Ir3Ni [I4/mmm] | r2SCAN meta-GGA | absorption of a small sphere in water (400 to 700 nm) 7.9 μm²/μm³ | absorption of a small sphere in water (700 to 1350 nm) 1.9 μm²/μm³
Nb5TiC5 [C2/m] | r2SCAN meta-GGA | absorption of a small sphere in water (400 to 700 nm) 13 μm²/μm³ | absorption of a small sphere in water (700 to 1350 nm) 5.1 μm²/μm³
Au2La3Ge4 [C2/m] | r2SCAN meta-GGA | absorption of a small sphere in water (400 to 700 nm) 15 μm²/μm³ | absorption of a small sphere in water (700 to 1350 nm) 5.5 μm²/μm³
Dy5S7 [C2/m] | r2SCAN meta-GGA | absorption of a small sphere in water (400 to 700 nm) 2.6 μm²/μm³ | absorption of a small sphere in water (700 to 1350 nm) 11 μm²/μm³